Calculated properties

Ir2B3 (#194) was studied in GGA-PBEsol, where its DOS within ~0.2 eV of EF equals 0.233 states/eV per atom.
Within r2SCAN meta-GGA, GaCu3Pd4 (#47) is found to have a DOS within ~0.4 eV of EF of 0.248 states/eV per atom.